DFT results

crystal & system & theory & remark & quadrupole coupling C_Q of ⁶⁷Zn [MHz] & field-gradient asymmetry η \\
\hline
amorphous InGaZnO4 & Zn atom (neighbours O at 1.88, 1.98 and 2.06 Å; H at 1.71 Å; nearest metal Ga at 2.81 Å; 1.71 Å from the defect) at an O vacancy holding one H (charge +1; as H on metal; the missing O was bonded to 1 Ga and 2 Zn; nearest metals Zn at 1.9 Å, Zn at 2.1 Å, Ga at 2.1 Å, Zn at 2.8 Å and In at 3.3 Å) & HSE06 on r2SCAN geometries & such values missed their lab check; a learned potential made the glass; includes a lasting rearrangement of the glass; the sign means little, as η is near 1 & -21.0 & 0.97 \\